DFT results

formula, symmetry, case, functional, remark, defect formation energy [eV]
HfLi₂Cs₂Se₄, C222, "neutral O interstitial, 36-atom cell, from the pure elements", DFT (r2SCAN), -, -1.29
Al₄Pt₂Co, R3̄m, "neutral Pt vacancy, 28-atom cell, from the pure elements", PET-OMat-S (machine-learned potential), -, 3.37
Ir2Al3, P-3m1, "neutral Ir interstitial, 45-atom cell, Al-rich", DFT-PBEsol, -, -0.31
WPd2, I4/mmm, "neutral Pd-on-W antisite, 27-atom cell, Pd-rich", r2SCAN-L, doubtful: it includes the strain energy of another functional's geometry, -0.11
Ge8SSe3Te4, Pm, "neutral Ge vacancy (site 5 of 8), 32-atom cell, from the pure elements", DFT (LDA), doubtful: it includes the strain energy of another functional's geometry, 0.90
Ca2MgPt7P3, I-4m2, "neutral Ca vacancy, 26-atom cell, from the pure elements", DFT (LDA), doubtful: it includes the strain energy of another functional's geometry, 4.82
CaRu6P4, P-6m2, "neutral P vacancy (6-fold site), 33-atom cell, from the pure elements", r2SCAN-L, doubtful: it includes the strain energy of another functional's geometry, 4.22
SnHf₂S₄Se₂, P3m1, "neutral Se antisite on the S site (site 4 of 4), 36-atom cell, from the pure elements", PET-MAD-S 1.6+D3(BJ) (machine-learned potential), -, 0.54